DFT results

Crystal  System  Method  Remark  Result
NH on the silicon-terminated IrSi(011) surface, Miller index referred to axes b < a < c  -  r2SCAN+rVV10//rev-vdW-DF2  the same calculation in rev-vdW-DF2 missed its lab check  formation energy (against NH3(g) and H2(g)) 0.42 eV
O_i defect in amorphous Ga-Zn oxide, cation ratio Ga:Zn = 2:1  at a site where it rests at charge 0 as a peroxide ion, with O bonded to Ga at 1.90 Å, Zn at 2.15 Å, Zn at 2.31 Å, and O bonded to Zn at 2.01 Å, Zn at 2.04 Å, Fermi level at the conduction band minimum, against ½O2  HSE06 (relaxed in HSE06)  a learned potential made the glass; not checked against measurements, and a related check on crystals missed; one site in one model  formation energy (charge 0) 1.00 eV; formation energy (charge -1) -0.50 eV; formation energy (charge -2) -2.18 eV
MoO$_{2}$(acac) on Mo(321)  acac: acetylacetonate  r2SCAN+rVV10//rev-vdW-DF2  the same calculation in rev-vdW-DF2 missed its lab check  formation energy (against Mo(s), CH4(g), H2O(g) and H2(g)) -0.61 eV
interstitial O near the Si(110)/SiO$_{2}$ interface  0.3 Å into the Si from interface 1, bonded to 3 Si at charge +2, bonded to 2 Si at charge 0, Fermi level at the VBM of Si, against O2 molecules  HISS  one site in one model; its depth differs with its charge; not checked against measurements  formation energy (charge +2) -3.14 eV; formation energy (charge +1) -2.90 eV
surface species AlH(pentane-2,4-dionato) on aluminum/scandium-terminated Al$_{3}$Sc(111)  acac: acetylacetonate  RPBE//rev-vdW-DF2  the same calculation in rev-vdW-DF2 missed its lab check  formation energy (against Al(s), CH4(g), H2O(g) and H2(g)) 4.44 eV
W(CH$_{2}$)* on Si-terminated t-WSi$_{2}$(112)  -  r2SCAN+rVV10//rev-vdW-DF2  the same calculation in rev-vdW-DF2 missed its lab check  formation energy (against W(s), CH4(g) and H2(g)) 1.56 eV
adsorbed CCHCHC(C)O on Rh(211)  -  RPBE//rev-vdW-DF2  the same calculation in rev-vdW-DF2 missed its lab check  formation energy (against CH4(g), H2O(g) and H2(g)) 7.11 eV
amorphous indium zinc oxide (1:1 In:Zn) with one O replaced by F  at an O site originally bonded to Zn at 1.93 Å, Zn at 1.95 Å, In at 2.05 Å, Zn at 2.18 Å, Fermi level at the conduction band minimum, against ½F2 and ½O2  r2SCAN  a learned potential made the glass; not checked against measurements; one site in one model; in a larger cell the conduction band may take its electrons; includes a lasting rearrangement of the glass  formation energy (charge -1) 3.58 eV
interstitial H near the interface of Si3N4 on Si(001)  0.3 Å into the Si from interface 2, bonded to 1 N at charge +1, bonded to 1 Si at charge -1, Fermi level at the VBM of Si, against H2 molecules  r2SCAN  one site in one model; not checked against measurements  formation energy (charge +1) -0.06 eV; formation energy (charge -1) 0.48 eV
AlH(CH$_{2}$CHCH$_{2}$) on Al/Ir-terminated IrAl(110)  -  optB88-vdW//rev-vdW-DF2  the same calculation in rev-vdW-DF2 missed its lab check  formation energy (against Al(s), CH4(g) and H2(g)) 0.81 eV
cyclo[CH2CH2CH2CH2CH] adsorbed on Mo/N-terminated β-Mo2N(001)  -  optB88-vdW//rev-vdW-DF2  the same calculation in rev-vdW-DF2 missed its lab check  formation energy (against CH4(g) and H2(g)) 3.04 eV
an O vacancy in amorphous In-Ga-Zn oxide (In:Ga:Zn = 1:2:1)  mean over 3 sites with 2 In + 1 Ga around the O site, Fermi level at the conduction band minimum, against ½O2  HSE06  a learned potential made the glass; not checked against measurements  formation energy (charge +2) 4.14 eV
oxygen interstitial defect in amorphous In-Ga-Zn oxide of metal composition In:Ga:Zn = 1:1:4  at a site where it rests at charge 0 as a peroxide ion, with O bonded to Zn at 2.03 Å, Zn at 2.10 Å, Zn at 2.11 Å, and O bonded to Zn at 1.96 Å, In at 2.26 Å, Fermi level at the conduction band minimum, against ½O2  HSE06  a learned potential made the glass; not checked against measurements, and a related check on crystals missed; one site in one model  formation energy (charge 0) 0.69 eV; formation energy (charge -2) -0.76 eV
an interstitial O2 molecule in amorphous In-Ga-Zn oxide (In:Ga:Zn = 3:2:1)  at a site beside a void where it rests at charge 0 as a triplet O2 molecule, with O bonded to no metal, and O bonded to no metal, Fermi level at the conduction band minimum, against O2 gas  DD-PBE0  a learned potential made the glass; not checked against measurements, and a related check on crystals missed; without dispersion; one site in one model  formation energy (charge 0) 1.48 eV; formation energy (charge -1) 0.52 eV; formation energy (charge -2) -0.27 eV
H at an interstitial site near the interface between the MoS$_{2}$ monolayer and its amorphous HfO$_{2}$ overlayer  5.4 Å into the amorphous HfO2 from interface 2, bonded to 1 O at charge +1, bonded to 3 Hf at charge -1, Fermi level at the VBM of monolayer MoS2, against H2 molecules  r2SCAN+rVV10  one site in one model; not checked against measurements  formation energy (charge +1) -2.19 eV; formation energy (charge -1) 3.08 eV
interstitial O in amorphous In-Zn oxide (In:Zn = 2:1)  at a site where it rests at charge 0 as a peroxide ion, with O bonded to Zn at 2.03 Å, In at 2.18 Å, Zn at 2.44 Å, and O bonded to Zn at 2.09 Å, In at 2.28 Å, In at 2.56 Å, Fermi level at the conduction band minimum, against ½O2  DD-PBE0  a learned potential made the glass; not checked against measurements, and a related check on crystals missed; a single hole may be bound too weakly; one site in one model  formation energy (charge -1) 0.46 eV